Task: estimate the HSE result for a Cl_B center in YPt6B2 (P-31m, #162) (site fraction 1/6).
Answer: substitution energy 1.57 eV

Task: estimate the WC result for Nb substituting for Ta in ZrTiTa2Si8 (C2) (1 in 6) (remark: doubtful: it includes the strain energy of another functional's geometry).
Answer: substitution energy -0.39 eV

Task: estimate the GGA-PBEsol result for a Na_In center in CuAl2-type AgIn2 (site fraction 1/16).
Answer: substitution energy -0.15 eV

Task: estimate the GGA-PBEsol result for a Rh_Si center in ThSi2-type YSi2 (site fraction 1/20).
Answer: substitution energy -2.55 eV

Task: estimate the SevenNet-l3i5 (machine-learned potential) result for a Cd_Zn center in Cu2ZnSnO4 (C2/m, #12) (site fraction 1/4).
Answer: substitution energy 0.66 eV

Q: What does SevenNet-l3i5 (machine-learned potential) give for Pb substituting for In (next to 4 P) in In2Ga2P3As (Cm) (1 in 8)?
A: The substitution energy is 0.96 eV.

Q: What does optB88-vdW give for a Ta_Ti center in Cu3Au-type TiIr3 (site fraction 1/8) (remark: doubtful: it includes the strain energy of another functional's geometry)?
A: The substitution energy is 0.03 eV.

Task: estimate the r²SCAN result for a C_N center in fluorite-type UN2 (site fraction 1/32).
Answer: substitution energy 3.72 eV